oxygen vacancy near the a-Al2O3/β-Ga2O3(-201) interface, within a-Al2O3, 1.9 Å beyond interface 2, first shell of 3 Al / TASK (remark: one site in one model; one charge is only metastable; a lower structure may be missing; the same calculation in HSE06 missed its lab check) / transition level above valence band of β-Ga2O3 (+2/+1): 4.91 eV / transition level above valence band of β-Ga2O3 (+2/0): 4.27 eV